DFT results

At the SevenNet-l3i5 (machine-learned potential) level, tetragonal Mg₃WAu₁₂ (P4/mmm, No. 123) shows an enthalpy of formation of -0.15 eV/atom. At the r2SCAN level, trigonal Rh₃Pt₂Ni (P3m1, No. 156) (remark: not the ground state) shows an enthalpy of formation of 0.04 eV/atom. According to PBEsol, trigonal Hf₃Si₂N (P3̄m1, No. 164) has an enthalpy of formation of -0.88 eV/atom. At the mBEEF level, Ag2CaGeS2Se2 (Fmm2) (remark: doubtful: it includes the strain energy of another functional's geometry) shows an enthalpy of formation of -0.73 eV/atom. According to SevenNet-l3i5 (machine-learned potential), rhombohedral Sr₂AuO₂I (R3̄m, No. 166) has an enthalpy of formation of -1.94 eV/atom. According to MS-PBEl, SrCd3Au4 (P3m1) has an enthalpy of formation of -0.31 eV/atom. According to PBEsol, Nb3VPt4Si4 (Pm) has an enthalpy of formation of -0.80 eV/atom. At the AM05 level, monoclinic Nb₂MoAl₇Co (Cm, No. 8) (remark: doubtful: it includes the strain energy of another functional's geometry) shows an enthalpy of formation of -0.27 eV/atom. According to LDA, monoclinic PdCrSe₄ (P2/m, No. 10) (spins ferromagnetic) (remark: doubtful: it includes the strain energy of another functional's geometry) has an enthalpy of formation of -0.34 eV/atom. According to r2SCAN, trigonal SrCd₂Bi₂ (P3̄m1, No. 164) has an enthalpy of formation of -0.50 eV/atom. According to PBEsol, tetragonal WVO₄ (I4₁md, No. 109) has an enthalpy of formation of -2.25 eV/atom. According to SCAN+rVV10, rhombohedral SnGe₃S₂Te₂ (R3̄m, No. 166) (remark: doubtful: it includes the strain energy of another functional's geometry) has an enthalpy of formation of -0.17 eV/atom. At the r2SCAN level, orthorhombic MgTiN₂ (Pnma, No. 62) shows an enthalpy of formation of -1.58 eV/atom. According to SCAN+rVV10, rhombohedral Sc₂Al₃BN₆ (R3, No. 146) (remark: doubtful: it includes the strain energy of another functional's geometry) has an enthalpy of formation of -1.57 eV/atom. According to rSCAN, trigonal B₄P₂AsSb (P3m1, No. 156) (remark: doubtful: it includes the strain energy of another functional's geometry) has an enthalpy of formation of -0.06 eV/atom. At the PET-OMat-S (machine-learned potential) level, tetragonal Ti₆CoAg (I4/mmm, No. 139) shows an enthalpy of formation of -0.03 eV/atom.